Calculated properties

DFT-r2SCAN predicts that MnIrZn4 (Immm) (remark: not the ground state) has a calculated band gap of 0.00 eV. TM predicts that TiNi3Ge2 (P63/mmc) (-2.4% [0001] uniaxial strain, lateral dimensions fixed) has a calculated band gap of 0.00 eV. DFT-HSE06 predicts that AgCuCl6 (R-3) (at 4.5 GPa) (remark: doubtful) has a calculated band gap of 0.34 eV. HSE03 predicts that PdCu2Zn2 (R-3m) has a calculated band gap of 0.00 eV.